## CaRuIr (space group Imma)
DFT (r2SCAN) results
E_form: -0.2 eV atom⁻¹

## LiPdCrO4 (space group P2/m)
r2SCAN+U results
E_form: -1.6 eV atom⁻¹

## Si2O(BO3)2 (space group C2)
DFT (r2SCAN) results
E_form: -2.8 eV atom⁻¹

## BaAg2GeS4 (space group I-42m)
hybrid DFT (HSE06) results
E_form: -0.9 eV atom⁻¹